Calculated properties

| Formula | Space group | Theory | Result |
|---|---|---|---|
| La2SrSnO6 | R-3 | DFT (PBEsol) | elastic stiffness c13 39.33 GPa; elastic stiffness c33 137.9 GPa; elastic stiffness c44 38.19 GPa; polycrystalline Poisson's ratio ν (Hill average) 0.284; isotropic aggregate VP 5.058 km s⁻¹; transverse wave speed cT in a polycrystalline solid 2.777 km s⁻¹ |
| VRu2Zn | P4/mmm | DFT (PBEsol) | elastic stiffness c13 197.3 GPa; elastic stiffness c33 293.9 GPa; elastic stiffness c44 96.72 GPa; polycrystalline Poisson's ratio ν (Hill average) 0.331; isotropic aggregate VP 6.028 km s⁻¹; transverse wave speed cT in a polycrystalline solid 3.027 km s⁻¹ |
| CdHg₂MgTe₄ | I-4 | DFT (PBEsol) | elastic stiffness c13 34.79 GPa; elastic stiffness c33 51.01 GPa; elastic stiffness c44 18.91 GPa; polycrystalline Poisson's ratio ν (Hill average) 0.350; isotropic aggregate VP 3.009 km s⁻¹; transverse wave speed cT in a polycrystalline solid 1.443 km s⁻¹ |
| CuGePTe | R3m | WC | elastic stiffness c13 51.67 GPa; elastic stiffness c33 115.5 GPa; elastic stiffness c44 26.42 GPa; polycrystalline Poisson's ratio ν (Hill average) 0.416 |
| TiNiGa | I4mm | DFT (PBEsol) | elastic stiffness c13 137.6 GPa; elastic stiffness c33 202.7 GPa; elastic stiffness c44 93.09 GPa; unscreened plasma energy averaged over polarisation directions 3.953 eV; in-plane Drude plasma frequency 3.699 eV; unscreened plasma frequency along c 4.416 eV |
| MgZn2In2O6 | R3m | DFT (PBEsol) | elastic stiffness c13 89.26 GPa; elastic stiffness c33 190.8 GPa; elastic stiffness c44 47.38 GPa; polycrystalline Poisson's ratio ν (Hill average) 0.350; isotropic aggregate VP 5.920 km s⁻¹; transverse wave speed cT in a polycrystalline solid 2.841 km s⁻¹ |
| Mg₂Cd₄ZnTe₇ | R3m | DFT (PBEsol) | elastic stiffness c13 27.52 GPa; elastic stiffness c33 67.50 GPa; elastic stiffness c44 11.96 GPa; polycrystalline Poisson's ratio ν (Hill average) 0.345; isotropic aggregate VP 3.362 km s⁻¹; transverse wave speed cT in a polycrystalline solid 1.636 km s⁻¹ |
| Y₂SiTe | P4/mmm | hybrid DFT (HSE06) | elastic stiffness c13 19.41 GPa; elastic stiffness c33 177.2 GPa; elastic stiffness c44 28.39 GPa; polycrystalline Poisson's ratio ν (Hill average) 0.265; isotropic aggregate VP 4.830 km s⁻¹; transverse wave speed cT in a polycrystalline solid 2.730 km s⁻¹ |
| WIr2Ga | P4/mmm | DFT (PBEsol) | elastic stiffness c13 215.6 GPa; elastic stiffness c33 365.4 GPa; elastic stiffness c44 131.5 GPa; unscreened plasma energy averaged over polarisation directions 6.191 eV; in-plane Drude plasma frequency 6.119 eV; unscreened plasma frequency along c 6.331 eV |
| Ba6MgZnSe8 | R32 | SG4 | elastic stiffness c13 18.88 GPa; elastic stiffness c33 68.49 GPa; elastic stiffness c44 15.98 GPa; polycrystalline Poisson's ratio ν (Hill average) 0.270; isotropic aggregate VP 3.592 km s⁻¹; transverse wave speed cT in a polycrystalline solid 2.016 km s⁻¹ |
| Hf₂WAu | P4/mmm | hybrid DFT (HSE06) | elastic stiffness c13 122.2 GPa; elastic stiffness c33 192.5 GPa; elastic stiffness c44 63.11 GPa; polycrystalline Poisson's ratio ν (Hill average) 0.347; isotropic aggregate VP 3.783 km s⁻¹; transverse wave speed cT in a polycrystalline solid 1.832 km s⁻¹ |
| HfPtPd2 | P4/mmm | DFT (PBEsol) | elastic stiffness c13 165.5 GPa; elastic stiffness c33 327.4 GPa; elastic stiffness c44 122.2 GPa; polycrystalline Poisson's ratio ν (Hill average) 0.298; isotropic aggregate VP 4.815 km s⁻¹; transverse wave speed cT in a polycrystalline solid 2.582 km s⁻¹ |